{"compound": "rhodium tin sulfide RhSnS", "space_group": "P2_1/c", "method": "AMSET without the carriers' screening of phonons (r2SCAN's bands fitted to HSE06's, with spin-orbit coupling)", "μ_e (AMSET, 600 K) [cm2/V·s]": 12, "AMSET-calculated power factor (PF) at 600 K, maximised over electron concentration [μW/(cm K²)]": 39.7, "Seebeck coefficient calculated with AMSET at 600 K and an electron concentration of 10¹⁹ cm⁻³ [uV/K]": -459, "peak dimensionless figure of merit for electron carriers at 600 K with an assumed phonon thermal conductivity κ_ph": 1.19, "electron drift mobility along the second-best axis at T = 600 K from AMSET [cm2/V·s]": 10, "1/τ_POP (electrons, pure crystal, 600 K) [per ps]": 77.2}
{"compound": "Ba3Bi2TeO9", "space_group": "P-3c1", "method": "r2SCAN+rVV10", "formation enthalpy [eV per atom]": -2.2}
{"compound": "Si2Se", "space_group": "Pmmn", "method": "PBEsol with spin-orbit coupling", "E_inv (PBEsol, negative for inverted bands) [eV]": -0.58}
{"compound": "Y4GeSi3", "space_group": "Pmm2", "method": "DFT-r2SCAN", "shear modulus [GPa]": 68, "Young modulus [GPa]": 164}
{"compound": "intermetallic CoIn3", "space_group": "P4_2/mnm", "method": "PBEsol with the coupling to phonons", "Sommerfeld coefficient [mJ/(mol K²)]": 2.58}
{"compound": "BeSe", "space_group": "P63/mmc", "method": "DFT-r2SCAN", "net spin moment [Bohr magnetons per atom]": 0.0}
{"compound": "bismuth telluride Bi2Te", "space_group": "P-3m1", "method": "r2SCAN+D4", "net spin moment [Bohr magnetons per atom]": 0.0}
{"compound": "intermetallic LiPd2In4", "space_group": "P4/mmm", "method": "DFT-r2SCAN", "formation enthalpy [eV per atom]": -0.5}